Computed values

Within HSE06, Ba2La2NaAgS6 in #38 is found to have a density ρ of 4.505 g/cm³, a mean distance to the closest neighbouring atom of 2.718 Å, a cell length a of 10.85 Å, a lattice constant b of 4.298 Å, a lattice parameter c of 13.85 Å and an average distance between Ag and its 4 nearest neighbours of 2.562 Å.
Within r2SCAN, Ga2AlInAs3Sb in #8 is found to have a density ρ of 5.089 g/cm³, a mean distance to the closest neighbouring atom of 2.506 Å, a cell length a of 8.331 Å, a lattice constant b of 8.345 Å, a lattice parameter c of 7.198 Å and a cell angle beta (conventional cell) of 125.0 deg.
Within r2SCAN, Sb2Al2N3P in P3m1 is found to have a density ρ of 4.974 g/cm³, a mean distance to the closest neighbouring atom of 2.131 Å, a cell length a of 3.118 Å, a lattice parameter c of 14.69 Å and a mean first-shell distance at the Sb site of 2.598 Å.
Within r2SCAN, Si2Al3 in #166 is found to have a density ρ of 3.038 g/cm³, a mean distance to the closest neighbouring atom of 2.743 Å, a cell length a of 2.777 Å, a lattice parameter c of 33.66 Å and an avg. NN distance at the Si site (12 neighbors) of 2.761 Å.
Within r2SCAN, CuAl3 in #11 is found to have a density ρ of 4.101 g/cm³, a mean distance to the closest neighbouring atom of 2.605 Å, a cell length a of 5.471 Å, a lattice constant b of 2.806 Å, a lattice parameter c of 8.045 Å and a cell angle beta (conventional cell) of 108.7 deg.
BaCu2VS4 in #23 was studied in r2SCAN, where its density ρ equals 4.044 g/cm³, its mean distance to the closest neighbouring atom equals 2.316 Å, its cell length a equals 6.067 Å, its lattice constant b equals 7.367 Å, its lattice parameter c equals 8.151 Å and its average distance between Cu and its 5 nearest neighbours equals 2.617 Å.
BaTi2N3 in #71 was studied in r2SCAN, where its density ρ equals 5.699 g/cm³, its mean distance to the closest neighbouring atom equals 2.129 Å, its cell length a equals 3.656 Å, its lattice constant b equals 4.222 Å, its lattice parameter c equals 10.38 Å and its avg. NN distance at the Ba site (8 neighbors) equals 2.869 Å.
Pb2CdSnS4 in #160 was studied in PBEsol, where its density ρ equals 6.800 g/cm³, its mean distance to the closest neighbouring atom equals 2.842 Å, its cell length a equals 4.065 Å, its lattice parameter c equals 39.62 Å and its avg. NN distance at the S site (6 neighbors) equals 2.871 Å.
Within PBEsol, AlCoCuNi in #47 is found to have a density ρ of 7.773 g/cm³, a mean distance to the closest neighbouring atom of 2.448 Å, a cell length a of 3.149 Å, a lattice constant b of 3.748 Å, a lattice parameter c of 3.768 Å and an avg. NN distance at the Cu site (12 neighbors) of 2.520 Å.
Within r2SCAN, Cs2NaP in #194 is found to have a density ρ of 3.377 g/cm³, a mean distance to the closest neighbouring atom of 3.334 Å, a cell length a of 5.262 Å, a lattice parameter c of 13.12 Å and an average distance between Cs and its 11 nearest neighbours of 3.845 Å.
Within r2SCAN, CaSnTe2 in #123 is found to have a density ρ of 5.284 g/cm³, a mean distance to the closest neighbouring atom of 3.189 Å, a cell length a of 4.516 Å, a lattice parameter c of 6.378 Å and an avg. NN distance at the Te site (6 neighbors) of 3.192 Å.
Within r2SCAN, InGaNAs in #156 is found to have a density ρ of 5.977 g/cm³, a mean distance to the closest neighbouring atom of 2.216 Å, a cell length a of 3.767 Å, a lattice parameter c of 18.55 Å and an avg. NN distance at the N site (4 neighbors) of 2.198 Å.